Simulation summary

Formula	Space group	System	Theory	Remark	Result
PtNi$_2$Ga intermetallic	I$\bar{4}$m2	-	DFT-r2SCAN	-	energy of formation -0.36 eV per atom
V$_4$RhPt intermetallic	F$\bar{4}$3m	-	PET-OMat-S (machine-learned potential)	without LO-TO splitting	top optical phonon 412 cm⁻¹
aluminum strontium niobium oxide (AlSr$_2$NbO$_6$)	P4/mmm	P4/mmm order with 67% unlike pairs	DFT (LDA)	doubtful: it includes the strain energy of another functional's geometry	energy relative to the P4/mmm order with 33% unlike pairs -14.01 meV/atom
YIrFeB2	I-4m2	-	DFT-PBEsol	-	volume 12.9 Å³ per atom